First-principles data

When an In atom (with a share of the trapped electrons; neighbours O at 2.14, 2.15, 2.20 and 2.34 Å; nearest metal Ga at 2.69 Å; 1.87 Å from the defect) at an O vacancy with one H 3.2 Å away (charge -1; as H on metal; the missing O was bonded to 1 In, 1 Ga and 2 Zn; the metals nearest to the vacant site are Ga at 1.5 Å, In at 1.9 Å, Zn at 2.2 Å, In at 3.0 Å and In at 3.6 Å) in non-crystalline In–Ga–Zn oxide with [In]:[Ga]:[Zn] = 2:1:2 is calculated with LAK ΔSCF on r2SCAN geometries (remark: not checked against measurements; a learned potential made the glass; metals trap two of the electrons, and in HSE06 such forms are almost never as stable as charge +1; without the cell's charged background, about 0.2 eV higher per unit of positive charge), the core-level In 3d binding-energy shift (relative to its element's mean in the defect-free film) is -0.23 eV.
We ran r2SCAN ΔSCF on an In atom (with a share of the trapped electrons; neighbours O at 2.10, 2.16, 2.24 and 2.61 Å; H at 2.42 Å; nearest metal Zn at 2.63 Å; 1.6 Å from the defect) at an O vacancy with one H 2.0 Å away (charge -1; as H on metal; the missing O was bonded to 1 In and 3 Zn; the metals nearest to the vacant site are In at 1.6 Å, Zn at 1.9 Å, Zn at 2.1 Å, Zn at 2.6 Å and Zn at 3.3 Å) in In-Zn-O in the amorphous phase (In:Zn at. ratio 1:1) (remark: not checked against measurements; a learned potential made the glass; it may ionize in a larger cell; metals trap two of the electrons, and in HSE06 such forms are almost never as stable as charge +1; without the cell's charged background, about 0.2 eV higher per unit of positive charge) and found that its core-level In 3d binding-energy shift (relative to its element's mean in the defect-free film) is -0.61 eV.
We ran HSE06 ΔSCF on r2SCAN geometries on an In atom (with a share of the trapped electrons; neighbours O at 2.05, 2.20, 2.28 and 2.52 Å; nearest metal In at 2.97 Å; 1.61 Å from the defect) at an O vacancy with one H 4.1 Å away (charge -1; as H on metal; the missing O was bonded to 1 In and 2 Ga; the metals nearest to the vacant site are In at 1.6 Å, In at 1.6 Å, In at 2.9 Å, In at 3.2 Å and Ga at 3.5 Å) in In-Ga-O in the amorphous phase (In:Ga at. ratio 2:1) (remark: not checked against measurements; a learned potential made the glass; metals trap two of the electrons, and in HSE06 such forms are almost never as stable as charge +1; without the cell's charged background, about 0.2 eV higher per unit of positive charge) and found that its core-level In 3d binding-energy shift (relative to its element's mean in the defect-free film) is -0.24 eV.
When an In atom (with a share of the trapped electrons; neighbours O at 2.18, 2.23, 2.25, 2.26 and 2.34 Å; nearest metal In at 2.78 Å; 1.97 Å from the defect) at an O vacancy with one H 2.3 Å away (charge -1; as H on metal; the missing O was bonded to 3 In; the metals nearest to the vacant site are In at 1.3 Å, In at 2.0 Å, In at 2.5 Å, In at 3.7 Å and In at 3.8 Å) in In-Ga-O in the amorphous phase (In:Ga at. ratio 3:1) is calculated with HSE06 ΔSCF on r2SCAN geometries (remark: not checked against measurements; a learned potential made the glass; the structure isn't a minimum in HSE06; it may ionize in a larger cell; metals trap two of the electrons, and in HSE06 such forms are almost never as stable as charge +1; without the cell's charged background, about 0.2 eV higher per unit of positive charge), the core-level In 3d binding-energy shift (relative to its element's mean in the defect-free film) is -0.38 eV.
We ran HSE06 ΔSCF on an In atom (bonded to 4 O at 1.98 to 2.32 Å; 2.9 Å from the defect's centre; 1.6 Å into the amorphous SiO2 from the interface) at an O vacancy with added N (charge +5; 0.5 Å into the amorphous InGaZnO4 from the interface) in a stack of SiO2 on InGaZnO4 (both amorphous) (remark: atoms' shifts narrowly missed their lab check; one small model of the interface; includes a wider rearrangement of the stack; an unsure alignment; atoms move off their sites; the passivant doesn't stay bonded at the defect) and found that its core-level In 3d binding-energy shift (relative to the same atom without the defect) is 2.12 eV.
We ran LAK ΔSCF on r2SCAN geometries on an In atom (with a share of the trapped electrons; neighbours O at 2.10, 2.19, 2.21, 2.34 and 2.50 Å; nearest metal In at 2.74 Å; 2.72 Å from the defect) at interstitial H (charge -1; as a hydroxyl; nearest metals In at 2.6 Å, In at 2.7 Å, In at 2.7 Å, In at 3.0 Å and In at 3.1 Å) in non-crystalline In–Ga–Zn oxide with [In]:[Ga]:[Zn] = 4:1:1 (remark: not checked against measurements; a learned potential made the glass; it may ionize in a larger cell; metals trap two of the electrons, and in HSE06 such forms are almost never as stable as charge +1; without the cell's charged background, about 0.2 eV higher per unit of positive charge) and found that its core-level In 3d binding-energy shift (relative to its element's mean in the defect-free film) is -0.42 eV.
When an In atom (neighbours O at 2.01, 2.01, 2.05 and 2.08 Å; nearest metal In at 3.06 Å; 2.52 Å from the defect) at an O vacancy (charge +2; the missing O was bonded to 4 In; nearest metals In at 2.4 Å, In at 2.5 Å, In at 2.5 Å, In at 2.7 Å and Zn at 3.5 Å) in In-Zn-O in the amorphous phase (In:Zn at. ratio 2:1) is calculated with r2SCAN ΔSCF (remark: not checked against measurements; a learned potential made the glass; without the cell's charged background, about 0.2 eV higher per unit of positive charge), the core-level In 3d binding-energy shift (relative to its element's mean in the defect-free film) is 0.00 eV.
We ran r2SCAN ΔSCF on an In atom (with a share of the trapped electrons; neighbours O at 2.08, 2.08, 2.19 and 2.25 Å; nearest metal In at 2.88 Å; 1.7 Å from the defect) at an O vacancy (charge 0; the missing O was bonded to 4 In; nearest metals In at 1.7 Å, In at 2.2 Å, In at 2.3 Å, In at 2.6 Å and In at 3.8 Å) in In2O3 in the amorphous phase (remark: not checked against measurements; a learned potential made the glass; it may ionize in a larger cell; includes a lasting rearrangement of the glass) and found that its core-level In 3d binding-energy shift (relative to its element's mean in the defect-free film) is -0.49 eV.
When an In atom (with a share of the trapped electrons; neighbours O at 2.17, 2.25, 2.26 and 2.42 Å; nearest metal Zn at 2.65 Å; 3.68 Å from the defect) at an O vacancy holding one H (charge -1; as H on metal; the missing O was bonded to 3 In and 1 Zn; nearest metals In at 2.0 Å, In at 2.1 Å, Zn at 2.4 Å, Zn at 3.2 Å and Zn at 3.2 Å) in amorphous In-Ga-Zn oxide (In:Ga:Zn = 2:1:3) is calculated with LAK ΔSCF on r2SCAN geometries (remark: not checked against measurements; a learned potential made the glass; it may ionize in a larger cell; metals trap two of the electrons, and in HSE06 such forms are almost never as stable as charge +1; includes a lasting rearrangement of the glass; without the cell's charged background, about 0.2 eV higher per unit of positive charge), the core-level In 3d binding-energy shift (relative to its element's mean in the defect-free film) is -0.61 eV.
When a metal with a share of the trapped electrons at an O vacancy (charge 0) in In-Ga-O in the amorphous phase (In:Ga at. ratio 1:1) is calculated with r2SCAN ΔSCF (remark: not checked against measurements; a learned potential made the glass; some sites may ionize in a larger cell; some sites aren't minima in HSE06; some sites include a lasting rearrangement of the glass), the core-level In 3d binding-energy shift (relative to its element's mean in the defect-free film, mean over the 7 sites where it's bonded to 5 O) is -0.43 eV.
We ran r2SCAN ΔSCF on an In atom (neighbours O at 1.98, 2.09, 2.12, 2.20 and 2.29 Å; nearest metal Ga at 2.93 Å; 2.26 Å from the defect) at an O vacancy (charge +2; the missing O was bonded to 1 In, 2 Ga and 1 Zn; nearest metals In at 2.3 Å, Zn at 2.4 Å, Ga at 2.6 Å, Ga at 2.7 Å and Ga at 3.1 Å) in non-crystalline In–Ga–Zn oxide with [In]:[Ga]:[Zn] = 3:2:1 (remark: not checked against measurements; a learned potential made the glass; without the cell's charged background, about 0.2 eV higher per unit of positive charge) and found that its core-level In 3d binding-energy shift (relative to its element's mean in the defect-free film) is 0.24 eV.